First-principles data

At the LDA level, a dilute solid solution of gallium in niobium digermanide [Pnma, no. 62] shows a solution energy of Ga of 0.53 eV, an enthalpy of solution of Ga at saturation of 0.81 eV, a relaxation volume of the Ga solute of 1.3 Å^3 and an excess of the dissolution enthalpy at saturation over its element-referenced value of 0.28 eV.
According to r²SCAN, a dilute solid solution of gallium in Y2Ni3Si6 [P-3m1, no. 164] has a solution energy of Ga of -0.25 eV, an enthalpy of solution of Ga at saturation of -0.05 eV, a relaxation volume of the Ga solute of 2.9 Å^3 and an excess of the dissolution enthalpy at saturation over its element-referenced value of 0.20 eV.
At the r²SCAN level, a dilute solid solution of gallium in tantalum digermanide [Pnma, no. 62] shows a solution energy of Ga of 0.46 eV, an enthalpy of solution of Ga at saturation of 0.52 eV, a relaxation volume of the Ga solute of 1.4 Å^3 and an excess of the dissolution enthalpy at saturation over its element-referenced value of 0.06 eV.